Simulation summary

We ran HSE on Si_Ge^0 (site 1 of 2) in SiGe5N8 (I-4, tetragonal) (supercell of 28 atoms) and found that its computed widest gap near the Fermi level is 3.672 eV and its computed gap between filled and empty levels is 3.672 eV.
We ran GGA-PBE on an IrPd2(010) slab (Cmmm, orthorhombic) (t_film = 17.4 Å) and found that its density of states within about 0.2 eV of the Fermi level is 1.669 states/eV per atom.
We ran LDA on Sb_W in 2H-tungsten diselenide (1/8 substitution) (remark: doubtful: it includes the strain energy of another functional's geometry) and found that its substitution energy is 4.7 eV.
We ran r²SCAN on S substituting for I in Cs2FI (P4/mbm) (1 in 8) and found that its net spin moment of the cell is 0.999 μB and its largest spin moment on one atom is 0.505 μB.
We ran LAK on P_O in rutile ruthenium oxide (1/16 substitution) and found that its density of states within about 0.4 eV of the Fermi level is 0.581 states/eV per atom.
When Al_Si in β-silicon nitride (1/12 substitution) is calculated with PBE+D3 (remark: doubtful: the moment doesn't fit the electron count, so bands are partly filled on this k-mesh), the net spin moment of the cell is 0.777 μB and the largest spin moment on one atom is 0.170 μB.
We ran LDA on HfZrN2 (P4/mmm, tetragonal) and found that its density of states within about 0.2 eV of the Fermi level is 0.299 states/eV per atom and its mean Fermi velocity is 10.42 10⁵ m/s.
We ran PW91 on V_In^0 in InAlB2P4 (R3m, rhombohedral) (supercell of 32 atoms) and found that its density of states within about 0.4 eV of the Fermi level is 0.150 states/eV per atom.
We ran GGA-PBEsol on Sc3AlGa2N6 (C2/m) (remark: doubtful: it includes the strain energy of another functional's geometry) and found that its energy of mixing from ScGaN2 and ScAlN2 in the R-3m structure is 4.237 meV/atom.
We ran PBE+D3(BJ) on a sheet of SnSSe (P21/m) (3 layers) and found that its ionization energy is 6.0 eV.
We ran r²SCAN on Nb4W2Ta3Mo (Amm2, orthorhombic) and found that its energy of formation is 0.0 eV/atom.
When a Pb5S2Se3(110) slab (C2/m, monoclinic) (t_film = 8.2 Å) is calculated with GGA-PBE, the surface energy is 0.3 J/m2.
We ran GGA-PBEsol on Nb substituting for Ta in L12 TaCo3 (Pm-3m) (1 in 8) and found that its lattice constant a is 3.589 Å, its mean distance from the doped site to its 12 nearest neighbours is 2.537 Å and its change in volume per atom is -0.020 %.
In experiments on CsNC (Pm-3m), the formation enthalpy is -121 kJ/mol (298.15 K). We ran GGA-PBEsol on CsNC (Amm2, orthorhombic) and found that its energy of formation is -0.2 eV/atom.
We ran PET-OMat-S (machine-learned potential) on a neutral W-on-Te antisite (next to 3 W) in MoWTe4 (P-6m2) (24-atom cell, from the pure elements) (remark: doubtful: it includes the strain energy of another functional's geometry) and found that its defect formation energy is 4.3 eV.
As measured, undoped LaCuOTe (ZrCuSiAs type, P4/nmm) has a band gap of 2.3 eV (direct). When Sb substituting for Te in LaCuOTe (P4/nmm) (1 in 8) is calculated with r²SCAN, the computed widest gap near the Fermi level is 1.314 eV and the computed gap between filled and empty levels is 0.000 eV.